An ultrathin sheet of ordered Hf0.5Zr0.5SnS4 was studied in r2SCAN+rVV10, where its E_vac − E_VBM equals 6.9 eV.
A sheet of GeSb2Te4 (+4% uniaxial strain along a shortest lattice vector) was studied in DFT (PBE) (remark: doubtful), where its E_vac − E_VBM equals 4.6 eV.
An ultrathin sheet of PbI2 was studied in DFT (PBEsol), where its E_vac − E_VBM equals 6.3 eV.
A sheet of MoTe2 (+3% uniaxial strain in its plane, at right angles to a shortest lattice vector) was studied in r2SCAN meta-GGA, where its E_vac − E_VBM equals 5.1 eV.
Within DFT (PBEsol), an ultrathin sheet of BiSbSe3 is found to have an E_vac − E_VBM of 5.6 eV.
An ultrathin sheet of In2BiSbSe3Te3 was studied in rev-vdW-DF2 (remark: doubtful), where its E_vac − E_VBM equals 5.6 eV.
Within DFT (PBEsol), an ultrathin sheet of Bi2S3 (+2% biaxial strain in its plane) is found to have an E_vac − E_VBM of 6.0 eV.
An ultrathin sheet of GaTe (+6% biaxial strain in its plane) was studied in r2SCAN meta-GGA, where its E_vac − E_VBM equals 5.4 eV.